Calculated properties

crystal & symmetry & system & functional & result \\
\hline
NbMo$_7$ & P4/mmm, tetragonal & - & r²SCAN+D3(BJ)+SOC & density of states N(E) averaged over approximately E$_F$ ± 0.2 eV 0.482 states/eV per atom \\
HfNbSi & Ima2, orthorhombic & fixed HfWSi cell & PBEsol & density of states N(E) averaged over approximately E$_F$ ± 0.2 eV 0.554 states/eV per atom; ħω_p (directional average) 4.010 eV; direction-averaged resistivity scaling figure of merit (ρ$_{0λ}$) 13.40 10⁻¹⁶ Ω m² \\
NbCd$_3$ & Pm$\bar{3}$m, cubic & fixed NbIr$_3$ cell & rVV10 & density of states N(E) averaged over approximately E$_F$ ± 0.2 eV 0.320 states/eV per atom; average electron speed at the Fermi level 5.747 10⁵ m/s \\
Hf4InGeN2 & P-6m2 & - & HSE06 & density of states N(E) averaged over approximately E$_F$ ± 0.2 eV 0.306 states/eV per atom \\
HfZrAsP & R3m & - & PBEsol & density of states N(E) averaged over approximately E$_F$ ± 0.2 eV 0.153 states/eV per atom; average electron speed at the Fermi level 3.633 10⁵ m/s; G$_{VRH}$ 84.35 GPa; polycrystalline Young's modulus (Hill) 211.1 GPa; elastic constant C$_{11}$ 223.3 GPa; elastic constant C$_{12}$ 81.58 GPa \\
InAlS2 & C2/m & - & TPSS & density of states N(E) averaged over approximately E$_F$ ± 0.2 eV 0.056 states/eV per atom \\
W2Cu & P-3m1 & - & r²SCAN+rVV10 & density of states N(E) averaged over approximately E$_F$ ± 0.2 eV 0.640 states/eV per atom; average electron speed at the Fermi level 4.398 10⁵ m/s \\
HfFeGa$_5$ & P4/mmm, tetragonal & uniaxial ε_[100] = -3.6%, ε$_⊥$ = 0 & AM05 & density of states N(E) averaged over approximately E$_F$ ± 0.2 eV 0.348 states/eV per atom \\
Y2CuZnSb2O2 & P-4m2 & - & BEEF-vdW & density of states N(E) averaged over approximately E$_F$ ± 0.2 eV 0.164 states/eV per atom \\
AuInTe2 & R3m & - & HSE06 & density of states N(E) averaged over approximately E$_F$ ± 0.2 eV 0.126 states/eV per atom \\
TiTa$_2$Si$_6$ & C222, orthorhombic & - & WC & density of states N(E) averaged over approximately E$_F$ ± 0.2 eV 0.245 states/eV per atom \\
Pb$_2$CuAuO$_4$ & P4/mmm, tetragonal & fixed Ba$_2$CuAuO$_4$ cell & r2SCAN & density of states N(E) averaged over approximately E$_F$ ± 0.2 eV 0.502 states/eV per atom \\